With r2SCAN+rVV10, we obtain for intermetallic FeRh2In (Fm-3m) a density of states within about 0.4 eV of the Fermi level of 0.754 states/eV per atom, a spin polarisation near the Fermi level of -58.73 % and a largest spin moment on one atom of 3.508 μB.
With HISS, we obtain for an Au substitutional on Pd in MoSi2-type PdTi2 (I4/mmm) (1/9 substitution) (remark: doubtful: it relaxed to a cell whose proportions differ from the given one's by over 8%) a density of states within about 0.4 eV of the Fermi level of 0.481 states/eV per atom.
With r²SCAN, we obtain for a neutral In-on-Ti antisite (next to 2 Hf, 4 In and 6 Ti) in Hf2Ti4In3 (C2/m) (27-atom cell) a density of states within about 0.4 eV of the Fermi level of 0.779 states/eV per atom.
With optB88-vdW, we obtain for a Hf substitutional on Zr in intermetallic ZrIr2Ni (P4/mmm) (with 25% hafnium) a density of states within about 0.4 eV of the Fermi level of 0.811 states/eV per atom.
Calculations on an In substitutional on Ni in tetrataenite (FeNi) (1/16 substitution) with GGA-PBEsol yield a density of states within about 0.4 eV of the Fermi level of 0.825 states/eV per atom, a spin polarisation near the Fermi level of -30.15 % and a largest spin moment on one atom of 2.575 μB.
Calculations on the nickel boride Ni2B (I4/mcm) with MS-B86bl yield a density of states within about 0.4 eV of the Fermi level of 0.640 states/eV per atom.
With v2-sregTM, we obtain for a neutral Mo-on-W antisite (site 2 of 3) in W7Mo5 (Cmmm) (24-atom cell) a density of states within about 0.4 eV of the Fermi level of 0.554 states/eV per atom.
Calculations on an Au substitutional on Ru (next to 3 La and 6 Mg) in intermetallic MgLaRu (P31m) (1/9 substitution) with r²SCAN yield a density of states within about 0.4 eV of the Fermi level of 0.518 states/eV per atom.
Calculations on a neutral In-on-Ti antisite in intermetallic TiRuRhIn (F-43m) (cell size N_atoms = 32) with HSE12s yield a density of states within about 0.4 eV of the Fermi level of 0.133 states/eV per atom.
Calculations on N substituting for C (site 4 of 5) in Ta3NbC4 (R-3m) (12.5% N) with v2-sregTM yield a density of states within about 0.4 eV of the Fermi level of 0.336 states/eV per atom.
Calculations on a Pt substitutional on Pd in intermetallic Ti6PdIn (Pm-3) (1/4 substitution) with HSE yield a density of states within about 0.4 eV of the Fermi level of 0.692 states/eV per atom.
With GGA-PBEsol, we obtain for intermetallic IrPd5 (Amm2) a density of states within about 0.4 eV of the Fermi level of 1.738 states/eV per atom.